Simulation summary

[r2SCAN] AlGa3Ca(100) (I4mm, No. 107), 8.6 Å film (remark: doubtful): electronic density of states near the Fermi level (within about 0.2 eV) = 0.373 states/eV per atom
[PBEsol] NiNbAs(001) (Pnma, No. 62), 10.8 Å film: electronic density of states near the Fermi level (within about 0.2 eV) = 0.596 states/eV per atom